DFT results

harmonic transition-state theory on rev-vdW-DF2 predicts that the reaction Rh(C2H4)2(acac)* → Rh(C2H4)2* + acac* on Rh(211) precovered with 5.6 Al per nm² (1.78 nm² cell, acac: acetylacetonate) (remark: this method missed its lab check on clean surfaces' barriers; it may split as it lands; may be too fast, as any rise to the separated fragments isn't counted) has a log10 k$_{fwd}$ (s⁻¹) at 200 °C of 11.7, a log10 k$_{fwd}$ (s⁻¹) at 300 °C of 11.8 and a log10 k$_{fwd}$ (s⁻¹) at 400 °C of 11.8.

r2SCAN+rVV10 gives the band of the Si-O stretch of OH bonded to Si (the lower in wavenumber of 2 such; one mode per cell) at the reacting site before the step O-H* + O-SiH3* → (O)2SiH2* + H2 (earlier: SiH3(NiPr2) binds at O-H and loses NiPr2 as HNiPr2) on amorphous SiO$_{2}$ slab bearing 4.1 OH per square nanometer of surface (lateral cell size 1.5 nm²) (remark: not checked against measurements; one small patch, and a learned potential made the glass) an I$_{IR}$ per cell (E ⊥ surface) of 8.8 km/mol.

transition-state theory on r2SCAN+rVV10 gives the reaction S-S + CH3OH → S-OCH3 + H-S of one molecule with one S-S bond in a-GeS$_{2}$ (at one 2.06 Å bond picked as typical, with the attacked S bonded to 1 S and 1 Ge, and the leaving S to 2 S at an angle of 107° to the bond) (remark: not checked against measurements; a learned potential made the glass; may be several orders of magnitude too high; no tunnelling or back reaction) a log10 of the rate constant in s⁻¹ from the pre-reaction complex at 25 °C of -44.7 and a log10 of the reaction rate per bond in s⁻¹ at 25 °C, in equilibrium with the gas at 1 bar of -44.9.

r2SCAN+rVV10 predicts that Ru/Au(111) (single adatom, 3% biaxial compression) (remark: this method missed its lab check on metal adatoms) has an adatom adsorption energy, E$_{ads}$ = E(slab+atom) − E(slab) − E(atom) of -3.190 eV.

DD-r2SCAN predicts that Ti on Hf's site next to interstitial H in monoclinic HfO2 in P21/c (net spin 0 μB at charge -1 and 1 μB at charge -2, in a metastable form at charge -2) (remark: one charge is never the lowest (negative U); the pair isn't bound at some charges; the host also self-traps holes; such values missed their lab check) has a vertical emission energy for radiative hole capture at charge state -2 of 3.50 eV and a Franck-Condon photoionization energy for hole release from charge -1 of 5.99 eV.

HSE06 + one-dimensional multiphonon theory predicts that the F$_{N}$–S$_{N}$ pair in α-gallium mononitride (net spin moment: 0 μB for charge +3, 1 μB for charge +2, metastable defect configuration for charge +3) (remark: one charge is never the lowest (negative U); the pair isn't bound at some charges; one vibration describes it poorly; the repulsion is overstated; such values missed their lab check badly, and real capture can be far faster) has a hole trapping cross-section at 300 K, direct multiphonon mechanism, trap charge +2 before capture of 5e-21 cm², a hole trapping cross-section at 150 K, direct multiphonon mechanism, trap charge +2 before capture of 9.4e-23 cm², a hole trapping cross-section at 450 K, direct multiphonon mechanism, trap charge +2 before capture of 3.9e-20 cm², a C$_{p}$ (300 K, direct multiphonon capture, defect charge q = +2 before capture) of 5.1e-14 cm³/s and an apparent activation energy E$_{σ}$ for hole capture at charge +2, from the cross-section near 300 K of 0.14 eV.

DFT (r2SCAN) gives a suspended 0.58 nm diameter [110]-oriented nanowire of triniobium aluminide (Nb$_{3}$Al) in Pm$\bar{3}$n (11 atoms per unit cell, composition Al$_{3}$Nb$_{8}$) (remark: partly reconstructed from the ideal cut; magnetic here, unlike the bulk, perhaps spuriously; functionals differ widely on its moments) an electronic DOS per atom at the Fermi energy (smearing applied, Fermi energy in the bandgap) of 0.104 states/(eV atom).

hybrid DFT (HSE06) gives the point defect Ta$_{Al}$ in ordered In$_{0.25}$Al$_{0.75}$As in P$\bar{4}$3m (chemically ordered alloy) a zero-phonon line energy E$_{ZPL}$ for capture of an electron by the defect with charge +1 of 1.12 eV, an E$_{rel}$ (e⁻ capture at q = +1) of 0.12 eV, a ⟨ħω⟩ (e⁻ capture, initial q = +1) of 30 meV, a lower bound on the electron–phonon coupling strength (Huang–Rhys S) for electron capture at defect charge +1 of 4.0, a configuration-coordinate crossing-point barrier for electron capture by the +1 charge state of 2.07 eV and a luminescence band maximum for radiative capture of an electron by the defect with charge +1 of 1.00 eV.

LAK on r2SCAN geometries predicts that an O atom (bonded to 4 In; 3.24 Å from the defect) at interstitial H (charge -1; as H on metal; nearest metals In at 1.8 Å, In at 2.0 Å, Ga at 2.9 Å, In at 3.1 Å and In at 3.3 Å) in amorphous ternary oxide containing indium and gallium in a mole ratio of 3 to 1 (remark: such values missed their lab check; a learned potential made the glass; usually not the lowest form at this charge) has an electric quadrupole coupling constant C_Q of the O-17 nucleus of -0.78 MHz.

r2SCAN with semicore states gives a Zn atom (bonded to 5 O at 2.00 to 2.17 Å) in amorphous indium gallium zinc oxide with an atomic ratio of In:Ga:Zn = 5:1:6 (pristine, quenched model 5) (remark: such values missed their lab check; a learned potential made the glass; the sign means little, as η is near 1) a QCC C_Q for Zn-67 of 22.0 MHz.

RPBE//rev-vdW-DF2 gives Ir(hfac)(CO)$_{2}$* → Ir(CF$_{3}$C(O)CC(CF$_{3}$)O)(CO)$_{2}$* + H* on Ir(111) at 6.2 CH$_{3}$ per nm² precoverage (1.61 nm² cell, hfac: hexafluoroacetylacetonate) (remark: the barrier may be too high, as the path starts above the reactants' lowest state; the reactant is unbound in this method, so this means little) an E$_{a}$ from the adsorbed reactant of 3.86 eV.

PBEsol on rescaled r2SCAN geometries gives F bound to the Ru vacancy in TiRu in Pm$\bar{3}$m (F with 1 Ru and 4 Ti neighbors) (remark: not checked against measurements) a vacancy trapping energy of interstitial fluorine neglecting zero-point energy (positive when trapping is favorable) of 3.57 eV and a vacancy trap binding energy for the fluorine interstitial (attraction positive, r2SCAN ZPVE included) of 3.57 eV.